CuGa$_4$Li$_3$S$_8$ [P$\bar{4}$, no. 81] by r2SCAN meta-GGA -> calculated density 3.30 g/cm^3, E$_{hull}$ (compound itself excluded from the hull) 4 meV per atom, E$_{coh}$ 3.78 eV/atom
Mg8Ni3CdSb3Te6 [P3m1] by r2SCAN meta-GGA -> magnetic moment 0.0 μ_B/atom
C$_3$CaNa [I2$_1$3, no. 199] by r2SCAN meta-GGA -> calculated density 2.11 g/cm^3, E$_{coh}$ 5.17 eV/atom
N$_3$SbZn$_2$ [Imm2, no. 44] by r2SCAN+rVV10 -> heat of formation 0.0 eV/atom
Ac$_2$MgS$_6$Ti [P2$_1$/c, no. 14], (010) slab, slab: large by the study of adsorption in HSE06 (starting from r2SCAN+rVV10's structures) -> E$_{ads}$ of CO (HSE06) -0.37 eV
Ba$_2$Cl$_2$KP [P6$_3$mc, no. 186] by r2SCAN+rVV10 -> shear modulus 14 GPa, E-modulus 36 GPa
W3S7Br4 [P21/m] by HSE06+D3 -> V/N 24 A^3/atom
kilchoanite (Ca$_3$O$_7$Si$_2$) by an estimate of Ce³⁺'s light (r2SCAN+U ΔSCF and a learned potential's force constants) -> Ce(III) luminescence Stokes shift (est.) 0.30 eV, estimated bandwidth of each component of the Ce³⁺ emission doublet at 300 K 230 meV